Computed values

* Al$_{3}$Ca$_{2}$Ge$_{4}$Sn (Cm, No. 8): r²SCAN (remark: doubtful: the cell and its end members may not have kept one structure) mixing energy relative to CaAl$_{2}$Ge$_{2}$ and CaSn$_{2}$Ge$_{2}$ in the P-3m1 structure 46.29 meV/atom